| crystal | symmetry | functional | result |
|---|---|---|---|
| Cu$_2$F$_3$ | Imm2, no. 44 | r²SCAN+U | orbital-resolved DOS at E$_F$ for Cu 3d (eV⁻¹ per Cu atom) 0.91; orbital-resolved DOS at E$_F$ for F 2p (eV⁻¹ per F atom) 0.11 |
| Sr$_2$Mg$_6$In$_3$ | P$\bar{6}$2m, no. 189 | r2SCAN | unscreened Drude plasma energy 3.67 eV; minimum unscreened ħω_p over polarizations 2.92 eV; position of the lowest plasmon resonance 10.38 eV; Q$_{LSP}$ (−ε′/ε″) at 633 nm 0.48; fraction of incident sunlight absorbed by an opaque specimen 34 %; visible light transmittance of a 10 nm film 29 % |